Calculated properties

Li2MnBr4 (space group Amm2)
functional: DFT (PBEsol)
net magnetic moment of the simulation cell (spin only): 20 μB
maximum local spin moment: 4.480 μB

(100)-oriented CaNi2SiAs surface (space group I4mm, #107), thickness t = 4.0 Å
functional: hybrid DFT (HSE06)
workfunction: 4.06 eV

WMn2 (space group Fd-3m, #227), substitutional Ti on the Mn site, sublattice concentration 1/16
functional: hybrid DFT (HSE06)
remark: doubtful: the cell isn't fully relaxed
electronic DOS in a window of about ±0.4 eV centered on the Fermi energy: 0.825 states/eV per atom

CrCo2Ga (space group Fm-3m, #225), substitutional Zn on the Ga site, sublattice concentration 1/8
functional: BEEF-vdW
substitution energy: 0.86 eV